Within r2SCAN meta-GGA, Ru2La3Ba in P6/mmm is found to have a net magnetization of 0.0 μB/atom.
IrGdSb in Pnma was studied in r2SCAN meta-GGA, where its net magnetization equals 0.0 μB/atom.